Computed values

Task: estimate the hybrid DFT (HSE06) result for a Zr-on-Hf substitution in tetragonal SrHfO<sub>3</sub> (I4/mcm) (1 of 8 replaced) (remark: doubtful: it includes the strain energy of another functional's geometry).
Answer: substitution energy 0.21 eV

Task: estimate the PET-OMat-S (machine-learned potential) result for a Zn-on-Ni substitution (next to 4 Co and 8 Ni) in CoNi<sub>6</sub>Cu (P4/mmm) (1 of 24 replaced).
Answer: substitution energy -0.23 eV

Q: What does DFT (LDA) give for a P-on-Te substitution (site 3 of 4) in Cd<sub>3</sub>Hg<sub>3</sub>S<sub>2</sub>Te<sub>4</sub> (Pm) (1 of 8 replaced) (remark: doubtful: it includes the strain energy of another functional's geometry)?
A: The substitution energy is 1.03 eV.

Task: estimate the DFT (r2SCAN) result for an As-on-P substitution (site 3 of 3) in InAl<sub>2</sub>P<sub>3</sub> (Cc) (1 of 24 replaced).
Answer: substitution energy 0.19 eV